Calculated properties

WC run on Sn3TiS8, isolated sheet finished: electron affinity = 6.11 eV
optB88-vdW run on GaAlCu2Co2As2 (Pm), +1.2% biaxial strain in the (100) plane finished: density of states within about 0.2 eV of the Fermi level = 0.411 states/eV per atom
HSE06 run on SnSe, isolated sheet finished: calculated smallest direct gap = 1.159 eV
r2SCAN run on TaSi4C5 (P3m1) finished: density of states within about 0.2 eV of the Fermi level = 0.229 states/eV per atom
r2SCAN+rVV10 run on BiSb3SeTe5 (Cm), -3% biaxial strain in the (001) plane finished: calculated band gap = 0.34 eV
PBE run on Al2Hf3Ca3C2 (P-4m2), +1% uniaxial strain along [110] finished: mean transverse strain = -0.189 %
Stillinger-Weber (force field) run on Hg6S2Se3Te (P3m1), -1% biaxial strain in the (0001) plane finished: volume = 27.6 Å³/atom
PBEsol run on wurtzite MgTe (P63mc), +1.5% biaxial strain in the (10-10) plane finished: lowest optical phonon at the zone centre (negative if imaginary) = 36.77 cm⁻¹, mean electronic relative permittivity = 5.579
LDA (VWN) run on Yb (Fm-3m) finished: calculated band gap = 0.00 eV; vs observed: band gap = 0 eV (a metal, no gap)
revPBE run on BiLiO3 (R-3c) finished: elastic constant C33 = 122.9 GPa, elastic constant C44 = 60.89 GPa
PBE run on Zn7S2Se5 (R3m), +2.25% uniaxial strain along [0001] finished: lattice constant a = 3.978 Å, lattice constant c = 70.12 Å, density = 4.753 g/cm³, mean distance to the nearest neighbour = 2.442 Å, shortest distance from Zn to its first shell of neighbours = 2.383 Å, longest distance from Zn to its first shell of neighbours = 2.516 Å
HSE06@PBE run on ordered SiAs0.5P0.5, isolated sheet, +1% biaxial strain in its plane (remark: doubtful) finished: electron affinity = 3.62 eV